Calculated properties

With a calculation of effective masses (r2SCAN on HSE06's structure, without spin-orbit coupling), we obtain for monoclinic CuSScSe in No. 12 a mean hole mass of 0.48 mₑ, a density-of-states mass of the electrons of 3.28 mₑ, an electron mass in the lightest direction of 0.66 mₑ, an electron mass in the heaviest direction of 3.00 mₑ, an electrons' distance to the next band at their edge of 0.34 eV and a density-of-states mass of the holes of 0.57 mₑ.